DFT results

Crystal, System, Method, Remark, Band position (harmonic approximation) [cm-1], ν̃_harm with H replaced by ²H [cm-1]
α-cristobalite SiO2(101) slab bearing 4.9 single silanols (≡Si-OH) per square nanometer of surface, "band of the torsion of OH bonded to Hf (one mode per cell) at the reacting site after the step O-Hf(NEtMe)(OH)2* + H2O → O-Hf(OH)3* + HNEtMe (earlier: Hf(NEtMe)4 binds at O-H and loses NEtMe as HNEtMe, then H2O replaces the grafted group's NEtMe with OH, releasing HNEtMe (twice)), supercell cross-section 1.6 nm²", r2SCAN+rVV10, "such values missed their lab check in r2SCAN+rVV10; the product may have lower forms; less sure, as it couples to atoms that were held", 453, 347